Computed values

crystal; symmetry; system; theory; remark; result
CH3C(CH)CH3* → CH3C(CH)CH2* + H* on the Si-terminated (10-11) surface of hexagonal MoSi2; -; -; harmonic transition-state theory on optB88-vdW//rev-vdW-DF2; "the same calculation in rev-vdW-DF2 missed its lab check on barriers; the barrier may be too low, as DFT didn't follow the whole path"; "log10 of the forward rate constant in s⁻¹ at 200 °C 3.1; log10 of the forward rate constant in s⁻¹ at 300 °C 4.8; log10 of the forward rate constant in s⁻¹ at 400 °C 6.1; lg(k_rev/s⁻¹) at 300 °C, site-normalised, unit coverages 1.6"
TiBr3* → TiBr2* + Br* on the Si-terminated C54-TiSi2(111) surface; -; -; optB88-vdW//rev-vdW-DF2; this method puts whole depositions too far uphill; ΔE of reaction with adsorbates at infinite separation -0.06 eV
amorphous phase of In-Ga-Zn-O with 3:1:2 cation stoichiometry; -; "O atom (bonded to 1 In and 2 Zn; 2.60 Å from the defect) at an O vacancy (charge +2; the missing O was bonded to 2 In and 2 Zn; nearest metals Zn at 1.9 Å, In at 2.2 Å, In at 2.3 Å, Zn at 2.5 Å and In at 3.6 Å)"; r²SCAN; "not checked against measurements; a learned potential made the glass; without the cell's charged background, about 0.2 eV higher per unit of positive charge; with the core hole its sign may differ"; "initial-state chemical shift of the O 1s binding energy from its mean in the defect-free film -0.22 eV; initial-state contribution to the O 1s binding energy shift, referenced to the same atom with no defect present 0.42 eV"
layered hexagonal GaN doped with 16.7 cat% Lu, held flat; -; epitaxially strained to the (0001) plane of the wurtzite phase at +3% biaxial strain, single Ga40Lu8N48 SQS; LDA; not checked against measurements; "a-axis lattice constant 3.335 Å; unit-cell parameter c 4.723 Å"
gas-phase fragmentation of the NiH⁻ anion to Ni⁻ and atomic H; -; -; ωB97M-V//ωB97X-D3(BJ); "not checked against measurements; the double hybrid and the other functionals disagree; a ground state's spin is unsure"; E_diss at 0 K 2.25 eV
Ru(0001) under 3% of biaxial compression; -; -; r2SCAN+rVV10; -; electron work function 5.30 eV
gas-phase reaction InH2(CF3) → InH(CF3) + H; -; -; PBE0-D3(BJ); not checked against measurements; "bond dissociation enthalpy at 298 K 284.0 kJ mol⁻¹; reaction entropy at 298 K and 1 bar 112 J/(mol K)"
otherwise clean GaN(10-10); -; "reaction Ga(CH3)2* → GaCH3* + CH3* (decomposition of an adsorbed fragment; the group's CH3 moves to a surface Ga atom that is three or more bonds from its site, and its Ga atom bonds to a surface N atom that is two bonds from its site) at two bonded surface atoms (Ga-H and N-Ga(CH3)2), 1.32 nm² cell"; rev-vdW-DF2//r2SCAN+rVV10; not checked against measurements; "energy change of the reaction -0.20 eV; E_rxn to the product, at the best site located -0.48 eV"
Si(NHSiH3)2F-NHSiH3 + HCl reaction in water (Si–N bond breaking, silicon nitride cluster model); -; 3 extra explicit H2O, [preassociated etchant] = 1 M, associative mechanism; ωB97M-V/SMD//B3LYP-D4; "this method missed its lab check; the change with temperature is unreliable; ωB97M-V's Si-N barriers are far below those from measured etch rates"; "overall free-energy barrier ΔG‡ (80 °C, largest climb from the reactants or any earlier minimum, even an off-pathway one) 82.4 kJ mol⁻¹; log10 k (Eyring, per bond, k in s⁻¹, 80 °C, 1 M preassociated etchant) 0.7"
CH3C(CH2)(CH3)NH2* dissociation into CH3C(CH2)CH3* and NH2* on Cu(111); -; -; rev-vdW-DF2; this method missed its lab check; activation barrier relative to the adsorbed reactant 1.14 eV
a-SiO2 with 4.1 F/nm²; -; HfCl4 adsorbed, 1.45 nm² surface unit cell; rev-vdW-DF2//r2SCAN+rVV10; "not checked against measurements; one patch of a glass that a learned potential made; the slab has a lower form"; adsorption energy of the intact molecule, negative when bound -0.45 eV
the gas-phase dissociative electron attachment e⁻ + Sn(nBu)Cl3 → SnCl3 + nBu⁻; -; -; ωB97M-V//ωB97X-D3(BJ); not checked against measurements; 0 K thermochemical limit for the reaction 2.89 eV
[MoF3(OH)(H2O)2] species in an aqueous medium; -; distorted octahedral, triplet; B3LYP-D4/C-PCM with no outer waters; -; "oxygen–hydrogen bond length for the most positive hydrogen 0.973 Å; zero-point vibrational energy (ZPVE) 179.8 kJ mol⁻¹; coordination number of molybdenum 6"
amorphous InGaZnO4 with a low mass density of 5.53 g cm⁻³; -; "In atom (neighbours O at 2.10, 2.10, 2.13, 2.18 and 2.21 Å; nearest metal Ga at 2.91 Å; 4.75 Å from the defect) at an O vacancy (charge +1; the missing O was bonded to 2 In and 1 Ga; nearest metals In at 2.0 Å, Ga at 2.0 Å, In at 2.7 Å, Ga at 2.9 Å and Zn at 3.3 Å)"; HSE06 on r2SCAN geometries; "not checked against measurements; a learned potential made the glass; this method's Ga and In couplings were 30 to 70% too small in two measured radicals; the isotropic part lacks core polarization; this form is never the stable one in HSE06"; "A_iso(¹¹⁵In) 74.8 MHz; A_min(¹¹⁵In) (hyperfine principal value of smallest magnitude) 71.7 MHz; second-strongest principal hyperfine coupling to the indium-115 nucleus 71.7 MHz; largest-magnitude principal value of the ¹¹⁵In hyperfine tensor 80.9 MHz"
CCCC adsorbed on Al/Sc-terminated Al3Sc(111); -; -; rev-vdW-DF2; this method missed its lab check; formation energy w.r.t. CH4(g) + H2(g) 6.94 eV
silicon (100)-(2×1) surface with one NH2 group and one hydrogen atom per dimer and the groups lined up on one side of the row; -; "band of the bend of NH bonded to Mo and Si (the higher in wavenumber of 2 such; one mode per cell) at the reacting site after the step N-H* + MoO2Cl2 → N-MoO2Cl* + HCl, 1.2 nm² supercell"; rev-vdW-DF2; the product may have lower forms; harmonic wavenumber 1147 cm⁻¹
gas-phase reaction InH2(SiMe3) → InH + SiHMe3; -; -; transition-state theory on r2SCAN-D4//PBE0-D3(BJ); not checked against measurements; "log10[k∞(200 °C)/s⁻¹] -0.8; log10[k∞(300 °C)/s⁻¹] 1.5; log10[k∞(400 °C)/s⁻¹] 3.1"
substitutional cerium at the Hf site in the 180° polarization domain wall lying on (010) in Pca2_1 HfO2; -; Pbca-type wall (tetragonal X_2⁻ mode changes sign, polar layers in register), net charge 0, defect at fractional position (0, 0, 0) of the nonpolar parent, wall area 53 Å² per defect, wall migration by the shift-across path (O crosses the cation plane); PBEsol on r2SCAN+rVV10 geometries; not checked against measurements; "easier-direction activation barrier for a domain-wall step across the defect 0.860 eV; domain-wall step barrier through the defect, harder direction 0.909 eV; highest overall energy barrier for domain-wall motion past the defect in the easier direction 0.895 eV; maximum cumulative energy rise as the domain wall passes the defect, harder direction 0.909 eV; intrinsic domain-wall motion barrier (no defect) for the same wall area 0.806 eV"
third transition state in the aqueous cleavage of the Si-N bond of SiH(NH2)2-NHSiH3 (a cluster model of hydrogen-rich nitride or polysilazane) by HF2⁻; -; "3 further explicit waters, etchant at 1 mol/L, associative path; at this point: H transfer"; B3LYP-D4/C-PCM; -; "interatomic distance r(Si-N) for the bond to the departing group 1.942 Å; absolute value of the imaginary frequency 859 cm⁻¹"
the first transition state in the aqueous cleavage of the Y-O bond of Y(OH)F(H2O)-OY(OH)2(H2O) (a cluster model of Y2O3) by H2O2 (keeping its O-O bond); -; "3 further explicit waters, etchant at 1 mol/L, a path on which the metal first binds the new group; at this point: Y-O forms and H transfer"; B3LYP-D4/C-PCM; -; "interatomic distance r(Y-O) for the bond to the departing group 2.257 Å; absolute value of the imaginary frequency 83 cm⁻¹; forming Y–O bond distance 3.088 Å; entering group–reaction centre–leaving group angle 94 degrees"
unsupported 6-cation-layer HfO2 (110) slab cleaved from the tetragonal P42/nmc phase; -; hkl in the 3.6 × 3.6 × 5.2 Å cell setting, O → 2 F substitution at a coverage of 1 per 26 Å² on each surface; LDA on r2SCAN+rVV10 geometries; "not checked against measurements; it may have no barrier to the lower form; only metastable"; "specific surface energy (mean of both faces, relative to the crystal and free HF and H2O at 0 K) 0.47 J m⁻²; energy with respect to the bulk monoclinic (P21/c) phase and isolated HF and H2O molecules at 0 K 241.3 meV per cation; magnitude of the vacuum-level step across the film 0.11 eV"
ligand exchange [TaO(OH)3(H2O)2] + CH3O3S⁻ + H⁺ → [Ta(CH3O3S)(OH)4(H2O)] + H2O in water; -; ligand, in any protonation state: methanesulfonate; DLPNO-CCSD(T)/CBS//B3LYP-D4 plus ωB97M-V/SMD solvation with no outer waters and a literature proton hydration energy; not checked against measurements, and ωB97M-V/SMD's mean absolute error on binding constants is 8.1 log units; log_10 K (25 °C) 1.5
BBr(a) → B(a) + Br(a) dissociation step on the Mo(110) facet; -; -; harmonic transition-state theory on optB88-vdW//rev-vdW-DF2; the same calculation in rev-vdW-DF2 missed its lab check on barriers; "log10 of the forward rate constant in s⁻¹ at 200 °C 11.1; log10 of the forward rate constant in s⁻¹ at 300 °C 11.3; log10 of the forward rate constant in s⁻¹ at 400 °C 11.4; lg(k_rev/s⁻¹) at 300 °C, site-normalised, unit coverages 4.1"
alpha-quartz GeO2; P3121; Al on Ge's site, in its lowest form at each charge; HSE06; not checked against measurements; "ΔE_form at ε_vol = -1.5% (hydrostatic), q = -1, E_F at VBM 16 meV; ΔE_form at ε_vol = +1.5% (hydrostatic), q = -1, E_F at VBM -19 meV; strain-induced shift in formation energy under -2% in-plane biaxial strain on (001), q = -1, E_F = E_VBM 30 meV; strain-induced shift in formation energy under +2% in-plane biaxial strain on (001), q = -1, E_F = E_VBM -64 meV; formation energy at -1% strain under [100] uniaxial stress relative to the unstrained crystal, charge state -1, energetically most favourable orientation, Fermi level at the valence band maximum 3 meV; formation energy at +1% strain under [100] uniaxial stress relative to the unstrained crystal, charge state -1, energetically most favourable orientation, Fermi level at the valence band maximum -16 meV"